Computed values

ordered Cd₀.₇₅Zn₀.₂₅Te in R3m, rhombohedral; r2SCAN+rVV10; density: 5.71 g/cm³; energy above competing phases: 16 meV/atom; cohesive energy: 2.45 eV/atom
MgNi₈Co₃(PO₄)₈ in P1, triclinic; r2SCAN+U; density: 4.21 g/cm³; energy above competing phases: 3 meV/atom
Zr₅Ge₂C₃ in R3̄m, rhombohedral; r2SCAN; density: 6.66 g/cm³; cohesive energy: 6.85 eV/atom; states at Fermi level: 0.32 per eV per atom
HfSiSe (hafnium silicon selenide) in P4/nmm, tetragonal; r2SCAN+rVV10; density: 8.79 g/cm³; energy above competing phases: -63 meV/atom; cohesive energy: 5.87 eV/atom; states at Fermi level: 0.10 per eV per atom; vs expt.: density = 8.65 g/cm³ (tetragonal, X-ray density)
La₃Co₂Ga₃ in C2/m, monoclinic; r2SCAN; density: 7.06 g/cm³; energy above competing phases: 60 meV/atom; cohesive energy: 4.18 eV/atom; states at Fermi level: 0.50 per eV per atom
ZnTi₆N₄ in Cmcm, orthorhombic; revTPSS; density: 5.51 g/cm³; states at Fermi level: 0.48 per eV per atom
Bi₂Ga₄O₉ in Pbam, orthorhombic; r2SCAN; density: 7.11 g/cm³; energy above competing phases: -20 meV/atom; cohesive energy: 4.57 eV/atom
ilmenite-type zinc metagermanate; r2SCAN; density: 6.26 g/cm³; energy above competing phases: 16 meV/atom; cohesive energy: 4.53 eV/atom
Hg₃Cd₈ZrSe₁₂ in P1, triclinic; r2SCAN+rVV10; density: 6.07 g/cm³; energy above competing phases: 135 meV/atom; cohesive energy: 2.72 eV/atom; states at Fermi level: 0.24 per eV per atom
La₄Pd₃Cu in Pmm2, orthorhombic; r2SCAN; density: 7.61 g/cm³; energy above competing phases: 9 meV/atom; cohesive energy: 4.65 eV/atom; states at Fermi level: 0.86 per eV per atom
Sc4SbTe3 in P63/mmc; r2SCAN+rVV10; density: 5.61 g/cm³; energy above competing phases: -3 meV/atom; cohesive energy: 4.72 eV/atom; states at Fermi level: 0.49 per eV per atom
Mg2Ta3WN6 in P63/mcm; r2SCAN; density: 11.73 g/cm³; energy above competing phases: 135 meV/atom; cohesive energy: 6.48 eV/atom; states at Fermi level: 0.18 per eV per atom
Li3PdCu3 in I4mm; r2SCAN; density: 5.80 g/cm³; energy above competing phases: 73 meV/atom; cohesive energy: 3.02 eV/atom; states at Fermi level: 0.28 per eV per atom
Cd₂OSe in I4̄2d, tetragonal; r2SCAN; density: 6.16 g/cm³; energy above competing phases: 84 meV/atom; cohesive energy: 2.80 eV/atom
6H-perovskite Ba₃BiRu₂O₉; r2SCAN; density: 7.08 g/cm³; energy above competing phases: 6 meV/atom; cohesive energy: 5.14 eV/atom
NaPd₂Ag in I4/mmm, tetragonal; r2SCAN; density: 8.70 g/cm³; energy above competing phases: 87 meV/atom; cohesive energy: 3.10 eV/atom; states at Fermi level: 0.28 per eV per atom
TiS₃ (titanium trisulfide) in P2₁/m, monoclinic; optB86b-vdW; density: 3.25 g/cm³; energy above competing phases: -42 meV/atom; vs expt.: density = 3.25 g/cm³ (x-ray)
HfGe7F32 in I-43m, no spin; optB86b-vdW; density: 3.46 g/cm³
GeNbSe in P4/nmm, tetragonal; r2SCAN; density: 6.80 g/cm³; energy above competing phases: 122 meV/atom; cohesive energy: 4.85 eV/atom; states at Fermi level: 0.42 per eV per atom
NbV in Pm3̄m, cubic; r2SCAN; density: 7.44 g/cm³; energy above competing phases: 77 meV/atom; cohesive energy: 5.52 eV/atom; states at Fermi level: 1.57 per eV per atom
Ta4Nb3 in R-3m; r2SCAN; density: 13.19 g/cm³; energy above competing phases: 9 meV/atom; cohesive energy: 7.30 eV/atom; states at Fermi level: 1.26 per eV per atom
ZrOTe in P4/nmm, tetragonal; r2SCAN; density: 6.28 g/cm³; energy above competing phases: 35 meV/atom; cohesive energy: 5.97 eV/atom
SrNi₄O₈ in R3̄m, rhombohedral; r2SCAN; density: 4.52 g/cm³; energy above competing phases: -12 meV/atom; cohesive energy: 4.70 eV/atom
GdScO₂ in R3̄m, rhombohedral; r2SCAN; density: 7.61 g/cm³; energy above competing phases: 118 meV/atom; cohesive energy: 6.51 eV/atom; states at Fermi level: 0.25 per eV per atom